First-principles data

Crystal  System  Functional  Remark  net Bader charge of the adsorbate [e]  Adsorption-induced work function shift Δφ [eV]  top harmonic vibrational frequency of the adsorbed species [1/cm]
RuOF₄ adsorbed on Zn-precovered Ru(0001) with 15.7 Zn atoms per nm²  slab area 1.02 × 10⁻¹⁴ cm² per cell  rev-vdW-DF2  an adsorbed state may be short-lived  -1.70  1.05  625
MoCl₅ adsorbed on Al-precovered Mo(110) with 14.3 Al atoms per nm²  slab area 1.12 × 10⁻¹⁴ cm² per cell  rev-vdW-DF2  it may split as it lands  -3.25  0.99  345